Formula & Case & Method & Result \\
\hline
gaseous Sr(OMe)2 & - & PBE0-D3(BJ) & Sr-O distance (centre to ligand) 2.150 Å; intrinsic atomic orbital charge on the central Sr 1.92 e; Bader charge on the central Sr 1.64 e \\
gaseous SrO & name: strontium monoxide & ωB97X-D3(BJ) & Sr-O distance 1.911 Å \\